Simulation summary

According to r²SCAN hyperfine tensors, NV⁻ in 3C-SiC with side Sn and back Sn at (+1.2, +0.6, 0)% strain, 5.82% ¹³C and 1% ²⁹Si has a nuclear memories per centre of 0.854.
According to r²SCAN hyperfine tensors, the NV⁻ center in diamond with three Si atoms at side sites under (+2, +2, 0)% strain and with isotopic abundances of 0.5% ¹³C and 10% ²⁹Si has a nuclear memories per centre of 0.462.
According to r²SCAN hyperfine tensors, the negatively charged NV center with three back tin atoms in cubic SiC strained by (−2%, −2%, −2%) at ¹³C and ²⁹Si abundances of 3.9% and 0.5% has a nuclear memories per centre of 0.508.